DFT results

Formula & Symmetry & System & Method & Remark & Result \\
\hline
tetragonal Al$_{4}$Ag$_{2}$MoNb & P$\bar{4}$m2, #115 & - & PET-OMat-S (machine-learned potential) & - & heat of formation -0.07 eV/atom \\
RhPt2Zn & Cmmm & -4.5% biaxial strain in the (001) plane, other dimensions held & PET-OMat-S (machine-learned potential) & without LO-TO splitting & top zone-centre optical mode 278 cm^-1 \\
CoGe$_2$IrLu & I$\bar{4}$m2, No. 119 & - & HSE06 & - & min. optical phonon freq. at Γ (imag. as negative) 97.02 cm^-1 \\
cubic Ru$_{4}$ZrMg & F$\bar{4}$3m, #216 & ε$_{biax}$ = +1% in the (001) plane & r2SCAN & - & density ρ 8.962 g/cm³; nearest-neighbor distance averaged over all atoms 2.695 Å; d$_{min}$(Mg–first shell) 2.974 Å; first-shell Mg bond distance (max.) 3.151 Å; ε$_{zz}$ (z normal to the (001) plane) -1.549 % \\
Cu2SiS3 & Cmc21 & +1% uniaxial strain along [100] & r2SCAN & without LO-TO splitting & top zone-centre optical mode 550 cm^-1 \\
In2AlAsSb2 & P3m1 & - & r²SCAN+D3(BJ) & - & calculated electronic band gap 0.00 eV \\
trigonal BaSrNI & P$\bar{3}$m1, #164 & - & HSE06 & - & calculated electronic band gap 1.99 eV \\
Tl2HSeBr & P21/m & - & PBEsol & doubtful & average electron effective mass 0.25 mₑ \\